Computed values

Bi1 Cs2 F6 Na1 (Fm-3m, No. 225) was studied in DFT-HSE06, where its calculated band gap Eg equals 6.4 eV. Within DFT-PBE, Ge1 O6 Sn1 Zn2 (R3, No. 146) (under biaxial strain of +2.25% in the (0001) plane, other dimensions fixed) is found to have a calculated band gap Eg of 1.3 eV. Within DFT (LDA), Ag2CuSn (P3m1) (at 6 GPa) is found to have a calculated band gap Eg of 0.0 eV. Within PBE0, Mg5 S1 Se2 Te2 (Imm2, No. 44) is found to have a calculated band gap Eg of 3.5 eV. Within rVV10, In2Ge2O5 (P-3m1) is found to have a calculated band gap Eg of 0.3 eV. Within DFT-r2SCAN, Ni1 Ru1 (R-3m, No. 166) (biaxially strained by +1% in the (0001) plane) is found to have a calculated band gap Eg of 0.0 eV. Within WC, Co1 Cu1 Si2 (Pmc21, No. 26) is found to have a calculated band gap Eg of 0.0 eV. Al1 As3 In2 (P3m1, No. 156) (under uniaxial strain of -3.6% in the [11-20] direction) was studied in B3LYP, where its calculated band gap Eg equals 1.1 eV. Ge1 Si9 (I-4m2, No. 119) was studied in DFT-r2SCAN, where its calculated band gap Eg equals 0.7 eV. Ga3 N2 Sb1 (P3m1, No. 156) was studied in rev-vdW-DF2, where its calculated band gap Eg equals 0.0 eV. Al2 As3 In1 (I-4m2, No. 119) was studied in HSE06@PBE, where its calculated band gap Eg equals 1.9 eV. Al2 Ge4 O11 (P-1, No. 2) (under uniaxial strain of +0.5% in the [010] direction) was studied in DFT (LDA), where its calculated band gap Eg equals 2.2 eV.